Q: What does HSE06 on r2SCAN geometries give for an In atom (bonded to 6 O at 2.10 to 2.28 Å) in amorphous InGaZnO$_4$ with a low mass density of 5.53 g cm⁻³ (undefected host, quenched structure no. 3) (remark: such values missed their lab check, which had only other elements; a learned potential made the glass)?
A: The ¹¹⁵In quadrupole coupling C_Q (eQV_zz/h) is 78 MHz.